First-principles data

At the hybrid DFT (HSE06) level, neutral Ag(i) in Au5Ag4 [I4/mmm, no. 139] (supercell size: 27 atoms, chemical potential limit: Au-rich) (remark: doubtful: it includes the strain energy of another functional's geometry) shows a ΔEf of 5.3 eV.
According to DFT (r2SCAN), the (010) ScBi2S4Cl surface [C2/m, no. 12] (7.8 Å thick) has an IP of 6.6 eV.
According to DFT (PBEsol), a (11-20) film of KBaBi (around 12 angstroms thick, outermost potassium swapped out for gold) has a WF of 3.1 eV.
According to vdW-DF2, a (110) film of Ba4Mg5Y (approximately 12 Å thick, indexed in the ordered unit cell, with Sr on the outermost Ba sites) has a WF of 3.1 eV.
According to PET-OMAD-S (machine-learned potential), neutral Te(Pt) (site 4 of 4) in Pt2Se3Te [P3m1, no. 156] (36-atom supercell, elemental reference states) (remark: doubtful: it includes the strain energy of another functional's geometry) has a ΔEf of 1.3 eV.
According to DFT (r2SCAN), Zn(Al) in 3C-aluminium nitride (1 out of 27) has a unit-cell edge length a of 4.378 Å, a mean dopant-site bond length (CN = 4) of 2.003 Å and a ΔV_atom/V_atom of 0.556 %.
According to HSE12s+SOC, C14 Be2W [P63/mmc] has a density of states N(E) averaged over approximately EF ± 0.4 eV of 0.160 states/eV per atom.
According to WC, a (110) film of CrMnAl2 (around 10 angstroms thick, outermost aluminum swapped out for gallium) (remark: doubtful) has a density of states N(E) averaged over approximately EF ± 0.2 eV of 0.525 states/eV per atom and a maximum spin magnetic moment on a single atom of 1.614 μB.
At the DFT (r2SCAN) level, SrBe2P2 [I4/mmm, no. 139] shows an average electron effective mass of 0.61 m_e.
According to hybrid DFT (HSE06), Br substituting for Te (6-fold site) in a sheet of GdTe3 (1 in 24) (remark: doubtful) has a WF of 5.0 eV.
According to r2SCAN+rVV10, neutral V(Ba) (12-fold site) in BaBr2F8 (barium tetrafluoridobromate(III)) [I-4, no. 82] (44-atom supercell) has a net magnetic moment of the simulation cell (spin only) of 2 μB and a maximum spin magnetic moment on a single atom of 0.101 μB.
According to PET-MAD-S 1.6+D3(BJ) (machine-learned potential), Mo5S6Se4 [Cm, no. 8] has an isotropic shear modulus μ (Hill approximation) of 32.61 GPa, a polycrystalline Young's modulus (Hill) of 78.90 GPa and a Poisson's ratio (Hill) of 0.210.